DFT results

Within PBEsol, MnFePt2Ni8 (C2/m) is found to have a ΔE_mix vs. Cmmm MnPtNi4 and Cmmm FePtNi4 of -0.316 meV/atom, a Voigt-Reuss-Hill Poisson ratio ν_VRH of 0.297, an isotropic aggregate VP of 5.609 km s⁻¹, an aggregate shear-wave velocity VS of 3.015 km s⁻¹ and a ΘD (elastic) of 444.1 K.